Simulation summary

| formula | symmetry | system | theory | ionization potential [eV] |
|---|---|---|---|---|
| NiV2F12 | P-1 | sheet, 2 layers | r2SCAN+rVV10 | 8.4 |